Calculated properties

At the DFT-r2SCAN level, MoWIrCo (P4/mmm) (2 + 2 superlattice) shows a formation enthalpy of -0.06 eV per atom.

At the rev-vdW-DF2 level, HfTiW<sub>4</sub>N<sub>2</sub> (P4mm) (1/1 SL) (remark: doubtful: it includes the strain energy of another functional's geometry) shows a formation enthalpy of -0.86 eV per atom.

At the DFT (LDA) level, Cd<sub>2</sub>SiGeN<sub>4</sub> (P222<sub>1</sub>) (2/2 SL) (remark: doubtful: it includes the strain energy of another functional's geometry) shows a formation enthalpy of -0.74 eV per atom.

According to DFT-r2SCAN, LaNi<sub>2</sub>Pb (Pmma) has a formation enthalpy of -0.40 eV per atom.

At the MACE-MPA-0 (machine-learned potential) level, LuScMn2Ru2Si4 (C222) shows a formation enthalpy of -0.74 eV per atom.

At the RPA@r2SCAN level, Ga<sub>2</sub>RuIr (Fm-3m) shows a formation enthalpy of -0.47 eV per atom.

At the DFT-HSE06 level, AgGa<sub>3</sub>AsPSe<sub>2</sub> (Pmm2) (1/1 SL) shows a formation enthalpy of -0.52 eV per atom.

According to DFT-r2SCAN, Hf<sub>2</sub>CoPd (Amm2) has a formation enthalpy of -0.48 eV per atom.

At the DFT-HSE06 level, LiCaCl<sub>3</sub> (R3c) shows a formation enthalpy of -2.28 eV per atom.

According to PET-MAD-S 1.6 (machine-learned potential), BaCa<sub>2</sub>Zn<sub>2</sub>In<sub>2</sub> (R-3m) has a formation enthalpy of -0.42 eV per atom.

According to RPA@r2SCAN, CrMoP<sub>2</sub> (P-3m1) (1/1 SL) has a formation enthalpy of -0.56 eV per atom.

At the MACE-MPA-0 (machine-learned potential) level, Cu<sub>2</sub>Zn<sub>2</sub>Ge (P-3m1) shows a formation enthalpy of 0.02 eV per atom.

According to DFT (LDA), Fe<sub>3</sub>Co<sub>3</sub>Ni<sub>2</sub> (P2/c) (2/2 SL) (remark: doubtful: it includes the strain energy of another functional's geometry) has a formation enthalpy of 0.03 eV per atom.

According to AM05, Ag2B (P63/mmc) (remark: doubtful: it includes the strain energy of another functional's geometry) has a formation enthalpy of 0.71 eV per atom.

At the MS-PBEl level, In4TeS (Cm) (1 + 1 superlattice) (remark: doubtful: it includes the strain energy of another functional's geometry) shows a formation enthalpy of -0.18 eV per atom.

At the DFT (LDA) level, Nb<sub>4</sub>FeCu (P4/nbm) (1/1 SL) (remark: doubtful: it includes the strain energy of another functional's geometry) shows a formation enthalpy of 0.00 eV per atom.

According to PET-OMat-S (machine-learned potential), HfVNi<sub>2</sub>Ge<sub>2</sub> (Pmm2) (1/1 SL) has a formation enthalpy of -0.42 eV per atom.

According to SevenNet-0 (machine-learned potential), Ba<sub>4</sub>Sb<sub>2</sub>Sn<sub>2</sub>AsP (Pm) (1/1 SL) has a formation enthalpy of -0.87 eV per atom.

According to DFT-PBEsol, HfTiIr (Imma) has a formation enthalpy of -0.78 eV per atom.

According to r2SCAN-L, Sr4CdInSi2 (Pmm2) (1 + 1 superlattice) has a formation enthalpy of -0.42 eV per atom.

At the DFT (LDA) level, NbMoIr<sub>2</sub>Co<sub>4</sub> (Pm) (1/1 SL) (remark: doubtful: it includes the strain energy of another functional's geometry) shows a formation enthalpy of -0.29 eV per atom.

According to DFT-r2SCAN, LiAu<sub>2</sub> (Fd-3m) has a formation enthalpy of -0.35 eV per atom.

At the RPA@r2SCAN level, ScNbN2 (R3m) shows a formation enthalpy of -1.65 eV per atom.

At the DFT-PBEsol level, Co5Cu (P-6m2) shows a formation enthalpy of 0.04 eV per atom.